Formula & Case & Method & Remark & Result \\
\hline
interstitial C at the asymmetric 35.4° grain boundary (1 -4 1)/(-11 -4 5) (Σ27) in bcc W & site ranked 55 of 77 from the most stable by a learned potential, 0.78 solute atoms per nm² & r2SCAN meta-GGA & not checked against measurements; may depend on the cell's size & segregation energy relative to the most stable bulk W site (negative = bound) -0.76 eV \\
B diffusion along the coincidence-site-lattice interface between W(110) and N-terminated TiN(111) & 14:13 surface unit cells, twist angle 0.8°, in-plane strain in TiN of 0.8% and -2.2% & DFT (PBEsol) & the same calculation in r2SCAN missed its lab check; an idealized interface & segregation energy relative to the most stable site in bulk W (negative = favourable) -1.93 eV \\